Calculated properties

Q: What does HSE06 on r2SCAN geometries give for an In atom (bonded to 6 O and 1 H; to 5 O without the defect; 2.39 Å from the defect) at an O vacancy holding one H (charge -1; as H on metal; the missing O was bonded to 2 In and 1 Zn; nearest metals In at 1.6 Å, In at 1.8 Å, Zn at 2.2 Å, Zn at 2.6 Å and In at 3.4 Å) in low-density non-crystalline InGaZnO₄ (mass density 5.24 g/cm³) (remark: such values missed their lab check, which had only other elements; a learned potential made the glass; metals trap two of the electrons, and in HSE06 such forms are almost never as stable as charge +1)?
A: The quadrupole coupling C_Q of ¹¹⁵In is -243 MHz.

Task: estimate the HSE06 on r2SCAN geometries result for an In atom (bonded to 4 O and 1 H; to 5 O without the defect; 2.17 Å from the defect) at an O vacancy holding one H (charge +1; as H on metal; the missing O was bonded to 4 In; nearest metals In at 2.1 Å, In at 2.2 Å, In at 2.6 Å, In at 3.0 Å and In at 3.5 Å) in amorphous In-Zn oxide (In:Zn = 2:1) (remark: such values missed their lab check, which had only other elements; a learned potential made the glass).
Answer: quadrupole coupling C_Q of ¹¹⁵In 159 MHz

Task: estimate the DFT (r2SCAN) result for an In atom (bonded to 5 O; 3.88 Å from the defect) at an O vacancy holding one H (charge +1; as H on metal; the missing O was bonded to 3 In; nearest metals In at 2.2 Å, In at 2.2 Å, In at 2.3 Å, In at 3.8 Å and In at 3.8 Å) in a-In₂O₃ (remark: such values missed their lab check, which had only other elements; a learned potential made the glass; the sign means little, as η is near 1).
Answer: quadrupole coupling C_Q of ¹¹⁵In 89 MHz and field-gradient asymmetry η 0.95

Q: What does HSE06 on r2SCAN geometries give for an In atom (bonded to 5 O; to 6 O without the defect; 2.53 Å from the defect) at an O vacancy (charge 0; the missing O was bonded to 3 In and 1 Ga; nearest metals In at 1.9 Å, In at 2.2 Å, In at 2.5 Å, Ga at 3.1 Å and Ga at 3.5 Å) in amorphous In-Ga-O with In:Ga = 3:1 (remark: such values missed their lab check, which had only other elements; a learned potential made the glass; it may ionize in a larger cell; includes a lasting rearrangement of the glass; the sign means little, as η is near 1)?
A: The quadrupole coupling C_Q of ¹¹⁵In is 302 MHz.

Q: What does r2SCAN with semicore states give for an In atom (bonded to 6 O at 2.04 to 2.49 Å) in amorphous In-Zn oxide (In:Zn = 1:1) (defect-free, quenched sample 4) (remark: such values missed their lab check, which had only other elements; a learned potential made the glass)?
A: The quadrupole coupling C_Q of ¹¹⁵In is -349 MHz.

Q: What does HSE06 on r2SCAN geometries give for an In atom (bonded to 5 O; 2.26 Å from the defect) at interstitial H (charge +1; as a hydroxyl; nearest metals In at 2.3 Å, In at 2.6 Å, Zn at 2.6 Å, In at 2.6 Å and In at 2.8 Å) in amorphous In-Ga-Zn-O (In:Ga:Zn = 4:1:1) (remark: such values missed their lab check, which had only other elements; a learned potential made the glass; the sign means little, as η is near 1)?
A: The quadrupole coupling C_Q of ¹¹⁵In is -202 MHz.

Task: estimate the r2SCAN with semicore states result for an In atom (bonded to 6 O at 2.07 to 2.43 Å) in amorphous In-Ga-Zn-O (In:Ga:Zn = 10:1:1) (quenched sample no. 3, free of defects) (remark: such values missed their lab check, which had only other elements; a learned potential made the glass).
Answer: quadrupole coupling C_Q of ¹¹⁵In -207 MHz

Q: What does LAK on r2SCAN geometries give for an In atom (bonded to 6 O; 3.74 Å from the defect) at an O vacancy holding two H (charge 0; as two H on metals; the missing O was bonded to 1 In and 3 Zn; nearest metals Zn at 1.8 Å, In at 2.1 Å, Zn at 2.1 Å, Zn at 2.6 Å and Zn at 3.5 Å) in amorphous In-Ga-Zn oxide (In:Ga:Zn = 1:1:2) (remark: such values missed their lab check, which had only other elements; a learned potential made the glass)?
A: The quadrupole coupling C_Q of ¹¹⁵In is -334 MHz.

Task: estimate the LAK on r2SCAN geometries result for an In atom (bonded to 6 O; 2.60 Å from the defect) at interstitial H (charge +1; as a hydroxyl; nearest metals In at 2.6 Å, In at 2.6 Å, In at 2.7 Å, Ga at 2.8 Å and Ga at 2.9 Å) in amorphous In-Ga-Zn-O (In:Ga:Zn = 3:1:2) (remark: such values missed their lab check, which had only other elements; a learned potential made the glass).
Answer: quadrupole coupling C_Q of ¹¹⁵In 214 MHz

Task: estimate the LAK on r2SCAN geometries result for an In atom (bonded to 4 O; to 5 O without the defect; 2.61 Å from the defect) at interstitial H (charge +1; as a hydroxyl; nearest metals Zn at 2.5 Å, In at 2.5 Å, In at 2.6 Å, Ga at 2.7 Å and In at 3.1 Å) in amorphous In-Ga-Zn-O (In:Ga:Zn = 2:1:1) (remark: such values missed their lab check, which had only other elements; a learned potential made the glass).
Answer: quadrupole coupling C_Q of ¹¹⁵In 230 MHz

Task: estimate the DFT (r2SCAN) result for an In atom (bonded to 7 O at 2.09 to 2.53 Å) in amorphous In-Ga-O with In:Ga = 1:1 (quenched sample no. 4, free of defects) (remark: such values missed their lab check, which had only other elements; a learned potential made the glass).
Answer: quadrupole coupling C_Q of ¹¹⁵In -186 MHz and field-gradient asymmetry η 0.08

Task: estimate the LAK on r2SCAN geometries result for an In atom (bonded to 6 O; 2.76 Å from the defect) at interstitial H (charge +1; as a hydroxyl; nearest metals Zn at 2.4 Å, Zn at 2.6 Å, In at 2.7 Å, In at 2.7 Å and In at 2.8 Å) in amorphous In-Ga-Zn-O (In:Ga:Zn = 2:2:1) (remark: such values missed their lab check, which had only other elements; a learned potential made the glass; the sign means little, as η is near 1).
Answer: quadrupole coupling C_Q of ¹¹⁵In 98 MHz

Q: What does LAK on r2SCAN geometries give for an In atom (bonded to 5 O; 3.66 Å from the defect) at an O vacancy holding one H (charge +1; as H on metal; the missing O was bonded to 2 In and 1 Zn; nearest metals In at 1.9 Å, In at 2.2 Å, Zn at 3.0 Å, Ga at 3.2 Å and In at 3.7 Å) in amorphous In-Ga-Zn-O (In:Ga:Zn = 3:1:1) (remark: such values missed their lab check, which had only other elements; a learned potential made the glass; includes a lasting rearrangement of the glass)?
A: The quadrupole coupling C_Q of ¹¹⁵In is -265 MHz.

Q: What does HSE06 on r2SCAN geometries give for an In atom (bonded to 6 O; 3.85 Å from the defect) at interstitial H (charge -1; as H on metal; nearest metals In at 1.9 Å, In at 1.9 Å, In at 2.5 Å, In at 2.8 Å and Zn at 3.3 Å) in amorphous In-Ga-Zn-O (In:Ga:Zn = 5:1:3) (remark: such values missed their lab check, which had only other elements; a learned potential made the glass; usually not the lowest form at this charge)?
A: The quadrupole coupling C_Q of ¹¹⁵In is -173 MHz.

Task: estimate the LAK on r2SCAN geometries result for an In atom (bonded to 6 O; to 5 O without the defect; 3.93 Å from the defect) at interstitial H (charge -1; as H on metal; nearest metals In at 1.9 Å, In at 1.9 Å, Zn at 3.5 Å, Zn at 3.5 Å and In at 3.6 Å) in amorphous In-Ga-Zn-O (In:Ga:Zn = 4:2:3) (remark: such values missed their lab check, which had only other elements; a learned potential made the glass; usually not the lowest form at this charge; includes a lasting rearrangement of the glass; the sign means little, as η is near 1).
Answer: quadrupole coupling C_Q of ¹¹⁵In -95 MHz